Simulation summary

With r2SCAN+rVV10, we obtain for the band of the Ru-C stretch of CH bonded to two C and Ru (mixed with the skeletal bend at C bonded to three C and Ru; skeletal bend at Ru bonded to five C and two O; one mode per cell) at the reacting site after the step O-H* + Ru(EtCp)(dmpd) → O-Ru(dmpd)* + EtCpH (dmpd = 2,4-dimethylpentadienyl) on low-cristobalite SiO2(101) (single-silanol coverage: 4.9 nm⁻²) (cell area 1.6 nm²) (remark: not checked against measurements; the product may have lower forms) an infrared band strength per cell for out-of-plane polarisation of 0.0 km/mol.